Compound; Space group; Case; Functional; Remark; Result
gaseous TeH(NEtMe); -; -; PBE0-D3(BJ); -; "molecular dipole 1.01 D; orbital energy of the HOMO -6.22 eV; computed E_gap (HOMO-LUMO) 5.25 eV; ZPE 306.5 kJ mol⁻¹; S° at T = 298 K 366 J/(mol K); harmonic wavenumber of the most intense infrared absorption 2041 cm⁻¹"
TaN (tantalum(III) nitride); P-6m2, #187; Cu_{i}; r²SCAN; not checked against measurements; Cu defect formation energy (reference: elemental bulk Cu) 7.88 eV
Si–Si bond scission by OH⁻ in water for the silicon model cluster Si(SiH3)2F–SiH3; -; 3 additional explicit H₂O, etchant at 1 mol L⁻¹, associative reaction path; PBE0-D3(BJ)/SMD//B3LYP-D4; "this method missed its lab check; in ωB97M-V/SMD it lies below a neighboring minimum, so is no barrier from that side"; relative Gibbs energy of TS1 (Si-O bond forming and H transfer, 25 °C, separated reactants taken as zero) 21.3 kJ mol⁻¹
Ge–Si bond oxidation in Ge(SiH3)F2-SiH3 (SiGe cluster model) by aqueous H2O2; -; multistep oxidation in 1 M etchant with 3 extra explicit solvent waters; ωB97M-V/SMD//B3LYP-D4; "this method missed its lab check; the change with temperature is unreliable; ωB97M-V's barriers for Ge and SiGe are far above those from measured etch rates"; "ΔG‡ at 80 °C (maximum rise in G from the reactants or any prior minimum) 83.6 kJ mol⁻¹; decadic logarithm of the Eyring–Polanyi rate per bond in s⁻¹ at 80 °C with etchant at 1 mol dm⁻³ 0.5"